DFT results

Task: estimate the r2SCAN ΔSCF on r2SCAN+rVV10 geometries result for a surface Rh atom (bonded to 9 Rh, and to Br of the adsorbate; 0.1 Å above the adsorbate-free surface's top heavy atom; one of 3 alike) beside intact adsorbed SiBr4 on bare Rh(111) (coverage 1.01 per nm²) (remark: its lab check passed, but had no case like this; at best metastable, as a reacted form is lower).
Answer: Rh 3d5/2 BE (vs. EF, one-point calibration to experiment) 306.85 eV, XPS chemical shift of Rh 3d5/2 from the substrate component -0.37 eV, initial-state term of ΔEB(Rh 3d5/2) relative to the substrate line -0.43 eV and final-state relaxation term in BE(Rh 3d5/2) − BE(substrate Rh 3d5/2) 0.06 eV